Simulation summary

[r²SCAN-D4//ωB97X-D3(BJ)] gas-phase reaction e + TiCl3(NSi2H6) → TiCl2(NSi2H6)⁺ + Cl + 2e with rearrangement of the fragment ion (remark: not checked against measurements): thermodynamic threshold energy at 0 K = 11.39 eV
[r2SCAN meta-GGA] a-InGaZnO (In:Ga:Zn = 4:1:1), O atom (bonded to 2 In and 2 Zn; 3.15 Å from the defect) at an O vacancy (charge +2; the missing O was bonded to 3 In and 1 Zn; nearest metals In at 2.4 Å, In at 2.4 Å, In at 2.5 Å, Zn at 2.5 Å and Zn at 3.2 Å) (remark: not checked against measurements; a learned potential made the glass; without the cell's charged background, about 0.2 eV higher per unit of positive charge; with the core hole its sign may differ): initial-state O 1s core-level binding energy shift relative to the O average in the defect-free film = -0.20 eV, ΔE_B(O 1s, initial state) with respect to the same site in the defect-free cell = 0.24 eV
[PBEsol on r²SCAN+rVV10 geometries] TiO2:Al (rutile, 2 Al_Ti + 1 V_O in 8 f.u.), lowest-energy arrangement considered, (100) film with in-plane lattice parameters fixed to those of RuO2, SG P1, axes as in ideal rutile (remark: not checked against measurements; functionals give different space groups): avg. O Born effective charge (BEC, aa component) = -2.57 e, mean Born charge of oxygen in the b direction = -2.58 e, average Born effective charge of O along the c axis = -2.88 e
[DFT (PBEsol)] zincblende BN, interstitial magnesium (Mg_i) diffusion, path: the lowest for long-range travel, charge +2 (remark: not checked against measurements): lowest principal component of the activation elastic dipole tensor, transition state minus the orientation average of the ground state (positive if the crystal expands) = -18.5 eV, ΔP_2 (ΔP_1 ≤ ΔP_2 ≤ ΔP_3), principal values of the saddle-point elastic dipole minus the orientation-averaged ground-state dipole, positive = expansive = 21.7 eV, largest principal value of the saddle-point elastic dipole tensor relative to the orientationally averaged ground-state dipole tensor (positive for lattice expansion) = 21.7 eV
[harmonic transition-state theory on RPBE//rev-vdW-DF2] elementary step AlH(CH3)2Cl* + * → AlH(CH3)2* + Cl* on θ-CuAl2(001) with Al termination: log10(k_rev/s⁻¹) at 300 °C, per site at unit coverages = 10.1
[HSE06-D3//r²SCAN+rVV10] WCl5 on unpassivated amorphous InGaZnO4, molecular adsorption, coverage 0.86 nm⁻² (remark: not checked against measurements; partly dissociated, with a bond stretched by over 18%; one small patch, and a learned potential made the glass; a bond of the surface opens): binding energy to the surface (negative if bound) = -4.14 eV
[ωB97M-V/SMD//B3LYP-D4] aqueous cleavage of the Si-O bond of SiF-O at a corner of the cube Si8O12, whose other corners bear H (a cluster model of SiO2) by H3PO4, plus 3 explicit H2O, etchant conc. 1 M, proceeding associatively (remark: this method missed its lab check): gas-phase electronic term ΔE‡_gas of the Gibbs energy of activation at 25 °C = -69.5 kJ/mol, implicit solvation contribution to the free energy barrier at 25 °C = 80.6 kJ/mol, ΔZPVE term in ΔG‡ (25 °C) = 2.3 kJ/mol, thermal contribution to the activation enthalpy (excluding zero-point energy) at 25 °C = -3.5 kJ/mol, entropy term (-TΔS) of the free energy barrier at 25 °C = 67.9 kJ/mol
[rev-vdW-DF2] CHC adsorbed on Rh(111) precovered with 6.0 CO per nm², 1.01 nm² cell (remark: this method missed its lab check on clean surfaces): ΔE_f [CH4(g)/H2(g) reference] = 2.68 eV, adsorption energy penalty vs. the clean surface (positive = weaker binding) = 0.24 eV